Simulation summary

monoclinic ScHf4Al [#12]
functional: r2SCAN
ΔEf: -0.08 eV/atom

tetragonal V2MoPt [#123]
functional: r2SCAN
ΔEf: -0.34 eV/atom

Ba6Sb3P [P21/c]
functional: r²SCAN+rVV10
ΔEf: -1.23 eV/atom

tetragonal Sr2Ge2Sb [#127]
functional: r²SCAN+rVV10
ΔEf: -0.70 eV/atom

orthorhombic Rb2AgBrF3 [#38]
functional: r2SCAN
ΔEf: -2.03 eV/atom

tetragonal NbAl [#123]
functional: r2SCAN
ΔEf: -0.35 eV/atom

rhombohedral Ca2LaNi9 [#166]
functional: r2SCAN
ΔEf: -0.18 eV/atom

monoclinic Li3BiMg2O6 [#12]
functional: r2SCAN
ΔEf: -2.11 eV/atom